{"compound": "threefold-coordinated Si atom with one dangling bond and three C neighbours, near the interface between SiO2 and 4H-SiC(1-100)", "system": "0.2 Å into the 4H-SiC from interface 1, total charge 0, reaction: Si• + H2O → Si-OH + H", "method": "DFT (r2SCAN)", "remark": "one path at one site in one model; not checked against measurements", "energy of the initial state relative to the neutral dangling bond alone and H2O in the gas [eV]": -0.38, "energy of the transition state relative to the neutral dangling bond alone and H2O in the gas [eV]": 0.69}
{"compound": "near-interface Ga dangling bond backed by three N, SiO2 on the polar faces of Al0.25Ga0.75N", "system": "0.6 Å into the Al0.25Ga0.75N from interface 1, the metal face, (0001), of Al0.25Ga0.75N against SiO2, total charge 0, reaction: Ga• + H2O → Ga-OH + H", "method": "LC-ωPBE", "remark": "one path at one site in one model; the released atom ends up bonded, not free; not checked against measurements", "energy of the initial state relative to the neutral dangling bond alone and H2O in the gas [eV]": -2.21, "energy of the transition state relative to the neutral dangling bond alone and H2O in the gas [eV]": -0.30}
{"compound": "Si dangling bond back-bonded to three Si atoms near the SiO2/Si(001) interface (model 3)", "system": "0.8 Å into the Si from interface 2, total charge 0, reaction: Si• + H2O → Si-OH + H", "method": "RPBE", "remark": "one path at one site in one model; the bonds that change differ from those named; the released atom ends up bonded, not free; an end point may not be fully relaxed; the reactants have a lower arrangement; not checked against measurements", "energy of the initial state relative to the neutral dangling bond alone and H2O in the gas [eV]": 0.43}